When B2 CoTi(110) (Pm-3m) (film 16.9 angstroms in thickness) is calculated with r²SCAN (remark: doubtful), the net magnetic moment μ is 0.3 Bohr magnetons per atom.

We ran r2SCAN+rVV10 on the (001) surface of CrTe (Fm-3m) (11.4 Å film) and found that its net magnetic moment μ is 2.0 Bohr magnetons per atom.

We ran GGA-PBEsol on B20 MnSi(001) (film 8.9 angstroms in thickness) and found that its net magnetic moment μ is 0.7 Bohr magnetons per atom.

We ran vdW-DF on B2 CoFe(110) (film 9.9 angstroms in thickness) and found that its net magnetic moment μ is 2.3 Bohr magnetons per atom.

When the (100) face of titanium niobium oxide TiNbO₄ (I-4m2) (film 5.9 angstroms in thickness) is calculated with r²SCAN, the net magnetic moment μ is 0.1 Bohr magnetons per atom.

When the (100) face of cerium copper germanide CeCu₂Ge₂ (I4/mmm) (film 6.2 angstroms in thickness) is calculated with GGA-PBEsol, the net magnetic moment μ is 0.2 Bohr magnetons per atom.

We ran HSE03 on a (110)-oriented slab of copper zinc oxide CuZnO₂ (approximately 8 Å in thickness, {110}-oriented in the parent tetragonal frame, germanium in place of the outermost copper) and found that its net magnetic moment μ is 0.1 Bohr magnetons per atom.

We ran GGA-PBEsol on the (11-20) face of Rh-Cu compound RhCu (P-6m2) (film 8.0 angstroms in thickness) (remark: doubtful) and found that its net magnetic moment μ is 0.0 Bohr magnetons per atom.

We ran rev-vdW-DF2 on an isolated sheet of manganese nickel telluride MnNiTe₂ (R3m) (4L) and found that its net magnetic moment μ is 0.8 Bohr magnetons per atom.

We ran GGA-PBE on 1T-Li₂MnO₂(0001) (film 15.7 angstroms in thickness) and found that its net magnetic moment μ is 1.0 Bohr magnetons per atom.

We ran PBE+D3(BJ) on the titanium chromium iodide TiCrI₆ (R3) and found that its net magnetic moment μ is 0.5 Bohr magnetons per atom.

We ran LDA on the (110) face of Mn-Rh compound MnRh (Pm-3m) (film 12.5 angstroms in thickness) and found that its net magnetic moment μ is 1.9 Bohr magnetons per atom.

When a (111)-oriented slab of Ce-Sn compound CeSn₃ (ca. 8 Å thick, outermost cerium exchanged for yttrium) is calculated with r²SCAN, the net magnetic moment μ is 0.1 Bohr magnetons per atom.

When WTiNbVO₈ (Pm) is calculated with GGA-PBE, the net magnetic moment μ is 0.2 Bohr magnetons per atom.

When an isolated sheet of 1T-CrTe₂ (4L) is calculated with optB88-vdW, the net magnetic moment μ is 0.8 Bohr magnetons per atom.

We ran HSE on the chromium iron cobalt oxide Cr₂FeCoO₆ (R3) and found that its net magnetic moment μ is 1.1 Bohr magnetons per atom.